{"formula": "a-InGaZnO₄ model prepared by cooling at 270 K/ps", "case": "O atom (bonded to 2 In and 1 Ga; 3.56 Å from the defect) at interstitial H (charge +1; as a hydroxyl; nearest metals Ga at 2.4 Å, Zn at 2.6 Å, Ga at 2.6 Å, In at 2.7 Å and In at 2.7 Å)", "xc": "r2SCAN", "remark": "such values missed their lab check; a learned potential made the glass", "quadrupole coupling C_Q of ¹⁷O [MHz]": 4.84, "field-gradient asymmetry η": 0.26}